{"formula": "Lu2BaO4", "sg": "Fd-3m", "case": "positive charge carriers (holes)", "xc": "r2SCAN with spin–orbit coupling", "peak τ-scaled power factor σS²/τ at 300 K [×10¹⁰ W/(m K² s)]": 22, "peak τ-scaled power factor σS²/τ at 600 K [×10¹⁰ W/(m K² s)]": 24, "peak τ-scaled power factor σS²/τ at 900 K [×10¹⁰ W/(m K² s)]": 22}
{"formula": "L12 YAl3", "sg": "Pm-3m", "case": "holes", "xc": "HSE06 with spin–orbit coupling", "peak τ-scaled power factor σS²/τ at 300 K [×10¹⁰ W/(m K² s)]": 0.079, "peak τ-scaled power factor σS²/τ at 600 K [×10¹⁰ W/(m K² s)]": 0.039}
{"formula": "Ge2TeS2", "sg": "Cc", "case": "positive charge carriers (holes)", "xc": "r2SCAN with spin–orbit coupling", "maximum PF/τ at 300 K with a Seebeck coefficient of at least 100 μV/K in magnitude [×10¹⁰ W/(m K² s)]": 10}
{"formula": "Mo2Te3Se", "sg": "P3m1", "case": "electrons as charge carriers", "xc": "r2SCAN with spin–orbit coupling", "remark": "The undoped crystal's own electrons and holes change the coefficient by 10 μV/K or more up to 10¹⁸ per cm³ at 600 K and up to 10¹⁹ at 900 K, and the second set's often at heavier doping and lower temperature too. Those values hang on the gap, and on giving electrons and holes the same relaxation time. r2SCAN usually makes a gap too narrow. HSE06 gives these bands a gap of 0.94 eV", "maximum PF/τ at 300 K with a Seebeck coefficient of at least 100 μV/K in magnitude [×10¹⁰ W/(m K² s)]": 14}